Simulation summary

Within G0W0@r2SCAN + r2SCAN relaxation energies, Si$_\text{i}$ in rhombohedral YOF (space group #166) (remark: a lower state may be missing; the guest may have taken a host atom's site; an unsure finite-size correction; the host's gap may be too narrow; not converged with the cell's size; not checked against measurements) is found to have a (4+/2+) level relative to the valence band maximum of 4.07 eV.